Simulation summary

Calculations on the reaction HfCp2Cl2 → C10H9Cl2Hf* + H* (by C-H scission; HfCp2Cl2 = dichlorobis(cyclopentadienyl)hafnium) on bare (0001) face of ruthenium (simulation cell cross-section 1.01 nm²) with optB88-vdW//r²SCAN+rVV10 (remark: r2SCAN+rVV10 missed its lab check on barriers; a higher saddle may lie on the way; a lower path may exist; other bonds change too) yield a surface reaction barrier starting from the adsorbed state of 0.22 eV, a saddle-point energy relative to the isolated reactants of -1.38 eV and a largest E_a from a path minimum of 0.21 eV.

Calculations on the reaction OH* + EtOH → OEt* + H2O (EtOH = ethanol) on β-Si₃N₄(0001) surface with OH and NH densities of 6.0 and 6.0 nm⁻², respectively (simulation cell cross-section 1.50 nm²) with ωB97M-V//r²SCAN+rVV10 (remark: r2SCAN+rVV10 missed its lab check on barriers; the slab has a lower form) yield a surface reaction barrier starting from the adsorbed state of 2.29 eV and a saddle-point energy relative to the isolated reactants of 1.53 eV.

Calculations on the reaction O-H* + GaCl3 → O-GaCl2* + HCl on OH-terminated amorphous SiO₂ (4.1 OH nm⁻²) (simulation cell cross-section 1.45 nm²) with r²SCAN+rVV10 (remark: this method missed its lab check on barriers; one patch of a glass that a learned potential made; the adsorbed and transition states count from slightly different forms of the surface; the reference surface relaxed to a lower form; the slab has a lower form) yield a surface reaction barrier starting from the adsorbed state of 0.80 eV.

Calculations on the reaction MoCl5 → MoCl4* + Cl* (dissociative adsorption) on Co(0001) surface, no adsorbates or surface termination groups (periodic surface cell, 0.84 nm²) with rev-vdW-DF2//r²SCAN+rVV10 (remark: r2SCAN+rVV10 missed its lab check on barriers; a higher saddle may lie on the way; a lower path may exist; its electronic state is in doubt; the saddle covers only a later part of the step; the saddle may be that of another motion) yield an energy barrier measured from the start of the path of 0.03 eV, an energy of the transition state above the separated reactants of -4.04 eV, a reverse activation energy of 0.28 eV and an overall reaction barrier, maximum energy rise from any state to a subsequent state of 0.03 eV.

Calculations on the reaction Si-N + NH3 → Si-NH2 + H-N of one molecule with one Si-N bond in hydrogenated amorphous silicon carbonitride (SiCN:H) with 21% H (modelled as Si46N32C26H28) (at one 1.86 Å bond picked as typical, with the attacked Si bonded to 2 N and 2 C, and the leaving N to 3 Si at angles of 117° and 128° to the bond) with PBE0-D3(BJ) on r²SCAN+rVV10 geometries (remark: barely checked against measurements; the glass is a bond-switching model; other bonds change too; this glass's gap and easiest reactions may be those of defects; probably about 0.2 eV too low, to judge by coupled cluster on molecules; a higher saddle may lie on the way) yield an energy barrier relative to the most stable pre-reaction complex at the bond of 2.98 eV.

With r²SCAN+rVV10, we obtain for the reaction RuCp2 → C10H9Ru* + H* (by C-H scission, with the H going to the surface's N; RuCp2 = bis(cyclopentadienyl)ruthenium) at a full inhibitor layer of bis(dimethylamino)dimethylsilane (bound by SiMe2(NMe2)2 → SiC4H12N* + C2H6N*; 1.1 per nm²) on bare TiN(100) (1.78 nm² cell) (remark: not checked against measurements; its electronic state is in doubt) a surface reaction barrier starting from the adsorbed state of 1.54 eV.

Calculations on the reaction Si-H* + RuO4 → Si-(RuO4·H)* on Si(100)-(2×1), with one H on each dimer atom (1.18 nm² cell) with rev-vdW-DF2//r²SCAN+rVV10 (remark: r2SCAN+rVV10 missed its lab check on barriers; a lower path may exist; a lower, reacted state exists; an electron probably moves on adsorption) yield a surface reaction barrier starting from the adsorbed state of 0.07 eV.

Calculations on the ligand transfer F* + Hhfac → hfac* + HF, which hands hfac to a top Ga atom (originally bonded to 3 F and 2 O) on fluorinated β-Ga₂O₃(010) with 11.6 F/nm² (1.37 nm^2 surface supercell) with ωB97M-V//r²SCAN+rVV10 (remark: r2SCAN+rVV10 missed its lab check on barriers; a lower path may exist; the surface is metastable, as it has a lower form) yield an E(TS) − E(adsorbed state) of 0.75 eV, a ΔE_TS (relative to the separated reactants) of -0.68 eV, a transition-state energy relative to the adsorbed products of 0.67 eV and an overall energy barrier, desorption included (largest energy rise from any state to any later state) of 0.86 eV.